Computed values

| compound | space group | case | functional | remark | result |
|---|---|---|---|---|---|
| β-Ga2O3 | - | Zr at the Ga position (Zr_Ga) (4-fold site), 1 in 12 | GGA-PBEsol | - | substitution energy E_sub -1.65 eV |
| tetragonal SrPt2GaAl | #119 | (100)-oriented surface, 4.2 Å film | WC | doubtful | DOS near E_F (about ±0.2 eV) 0.618 states/eV per atom |
| tetragonal NbMoF6 | #123 | - | r2SCAN meta-GGA | doubtful | magnetization M 0.31 Bohr magnetons per atom |
| Nb3Mo2Ru | - | slab model of the (010) surface, about 14 Å thick ({110} on the underlying cubic axes), with Co for the outermost Ru | HSE06 hybrid DFT | - | DOS near E_F (about ±0.2 eV) 0.508 states/eV per atom; spin polarization P close to the Fermi level -5.48 % |